First-principles data

Ni₃Pt₃Co, (010) thin film, thickness ≈ 7 Å, indices referred to the ordered cell, Au substituted for the outermost Pt / DFT-PBEsol / WF: 5.15 eV
K₂FrF₃ (P3̄m1), Cl atom occupying a F lattice site (next to 6 K), with 8.33% chlorine / HSE12s / calculated largest eigenvalue gap in the neighborhood of the Fermi level: 6.752 eV / calculated E_gap (HOMO-LUMO): 6.752 eV
Ga₂Ti₆O (Fm3̄m), neutral vacancy on the Ga sublattice, 36-atom supercell / DFT-PBEsol (remark: doubtful: the moment doesn't fit the electron count, so bands are partly filled on this k-mesh) / total magnetization of the cell: 1.619 μB / max. atomic spin moment ms: 0.058 μB
Ir₃Ta (R3̄m), (0001)-oriented surface, 11.1 Å thick film / rev-vdW-DF2 / D(E) averaged from about 0.2 eV below to about 0.2 eV above EF: 0.699 states/eV per atom
ZrHf₃S₇Se (P3m1), I atom occupying a S lattice site (site 1 of 7), substitution level 1/28 / r²SCAN+D3(BJ) / ΔE_sub: 0.88 eV
AgMg₃Sr₄ (P4/mmm), (110)-oriented surface, 8.6 Å thick film / HISS / D(E) averaged from about 0.2 eV below to about 0.2 eV above EF: 0.732 states/eV per atom
LaY2Ni9 (C2/m), Co substituting for Ni (site 3 of 3), 1 in 27 / DFT-HSE06 (remark: doubtful: the cells may be in different spin or electronic states, so their differences needn't come from the stated change) / D(E) averaged from about 0.4 eV below to about 0.4 eV above EF: 0.326 states/eV per atom / total magnetization of the cell: 13.18 μB
BiY₄As₂Se (P2/m), neutral Y on the Bi site, 32-atom supercell / DFT-HSE06 / D(E) averaged from about 0.4 eV below to about 0.4 eV above EF: 0.424 states/eV per atom